Computed values

At the HSE06 on r2SCAN geometries level, an O atom (bonded to 2 Ga and 1 Zn at 1.82 to 1.95 Å) in amorphous gallium zinc oxide with an atomic Ga:Zn ratio of 2:1 (pristine, quenched model 1) (remark: such values missed their lab check; a learned potential made the glass) shows a nuclear quadrupole coupling constant C_Q of ¹⁷O of 4.38 MHz.

At the r2SCAN level, the intrinsic stacking fault on (111) in ZnTe (F-43m) shows a dilatation normal to the fault plane of 0.035 Å and a fault-induced potential step ΔV (electron potential energy), crossing towards the cation face of -0.018 eV.